Task: estimate the PBEsol result for Co substituting for Mn in Rb2MnF5 (P4/mmm) (1 in 4).
Answer: unit cell dimension a 6.058 Å, lattice parameter c 4.069 Å, average nearest-neighbor distance at the 6-coordinate dopant site 1.958 Å and change in average atomic volume -0.202 %

Task: estimate the r2SCAN result for Ta3Cr (P4/mmm).
Answer: unit cell dimension a 3.157 Å and lattice parameter c 6.588 Å